Simulation summary

non-crystalline SiO₂ bearing 4.1 fluorine atoms per nm², etch step (*O)SiF3 + CHF3(g) → *OCHF2 + SiF4(g) (CHF3 breaking the last Si-O back bond; once the site has reacted with 2 HF), reaction site: Si, initial bonds to F: 1.56, 1.57 and 1.57 Å, to O: 1.60 Å, bond broken: 1.60 Å, cell area: 1.45 nm² by r²SCAN+rVV10 (remark: not checked against measurements; one patch of a glass that a learned potential made; one site of one small amorphous model; the surface is metastable, as it has a lower form) -> adsorption energy of the pre-reaction complex (negative if exothermic) -0.34 eV, reaction energy from separated reactants to separated products 0.05 eV, E(separated products) − E(separated reactants) at the best site found -0.13 eV, adsorbed product complex energy with respect to the isolated reactants -0.30 eV